First-principles data

| Formula | Space group | System | Method | Remark | Result |
|---|---|---|---|---|---|
| Al5N2SbP2 | Cm, no. 8 | - | r2SCAN+D4 | doubtful: it includes the strain energy of another functional's geometry | formation energy -0.73 eV/atom |
| VTa4TiC6 | P-3m1, no. 164 | - | DFT-PBEsol | - | bulk modulus 323 GPa |
| SrCaAl2Si2O8F2 | C2, no. 5 | under biaxial strain of -0.75% in the (010) plane | DFT-PBEsol | - | volume 11.0 Å³/atom |
| YCoAl5 | P4/mmm | +3% uniaxial strain along [100], other dimensions held | DFT (r2SCAN) | - | mean distance to the nearest neighbour 2.620 Å; shortest distance from Al to its first shell of neighbours 2.451 Å; longest distance from Al to its first shell of neighbours 3.032 Å |
| Li3VSe2Te2 | Cmm2, no. 35 | - | DFT-PBEsol | - | lowest optical phonon at the zone centre (negative if imaginary) 23.00 cm⁻¹ |
| NbIr5 | Cmmm | - | DFT (r2SCAN) | - | formation energy -0.41 eV/atom |
| ScAl3N4 | R3m | +1.5% biaxial strain in the (0001) plane, other dimensions held | DFT (r2SCAN) | - | mean distance to the nearest neighbour 1.924 Å; shortest distance from Al to its first shell of neighbours 1.896 Å; longest distance from Al to its first shell of neighbours 1.952 Å |
| BaBi | P-6m2, no. 187 | - | SG4 | - | volume 43.8 Å³/atom |
| PdNiGe | P4/nmm, no. 129 | [001] axis strained uniaxially by -0.5% | DFT (r2SCAN) | - | mean transverse strain 0.180 % |
| Li2MgCdBiSb | Pmm2 | - | SG4 | - | highest zone-centre vibration of the computed cell 311.9 cm⁻¹; energy of mixing from Li2MgCdBi2 and Li2MgCdSb2 in the P-4m2 structure 2.716 meV/atom |
| Cd3ZnS2Te2 | Pmm2, no. 25 | - | PET-MAD-S 1.6 (machine-learned potential) | - | formation energy -0.68 eV/atom |
| BiIn2SbTe6 | Cm, no. 8 | +4.5% [100]/[010] shear strain | r2SCAN+D3(BJ) | doubtful: the k-mesh, or the interpolation on it, may be too coarse | density of states within about 0.2 eV of the Fermi level 0.075 states/eV per atom |
| CsRbLi4Bi2 | Pmm2 | - | DFT (LDA) | - | elastic Debye temperature 167.0 K |
| Cu2Lu2STe3 | C2, no. 5 | - | DFT-PBEsol | - | formation energy -0.87 eV/atom |
| B19 WIr | Pmma | - | DFT (LDA) | - | density of states within about 0.2 eV of the Fermi level 0.604 states/eV per atom; mean Fermi velocity 5.997 10⁵ m/s |
| Rb2AcYTe4 | P2/m, no. 10 | - | DFT-PBEsol | - | bulk modulus 27 GPa |